{"formula": "glassy InGaZnO4", "case": "O atom (bonded to 2 Ga and 2 Zn; to 2 Ga and 1 Zn without the defect; 3.65 Å from the defect) at interstitial H (charge -1; as a hydroxyl; nearest metals Zn at 2.4 Å, Zn at 2.4 Å, Zn at 2.5 Å, In at 2.7 Å and Ga at 2.8 Å)", "xc": "DFT (r2SCAN)", "remark": "not checked against measurements; a learned potential made the glass; metals trap two of the electrons, and in HSE06 such forms are almost never as stable as charge +1; includes a lasting rearrangement of the glass; without the cell's charged background, about 0.2 eV higher per unit of positive charge; with the core hole its sign may differ", "O 1s binding energy shift in the initial-state approximation, relative to the O mean in the pristine film [eV]": 0.15, "initial-state O 1s core-level binding energy shift relative to the same atom in the defect-free structure [eV]": 0.10}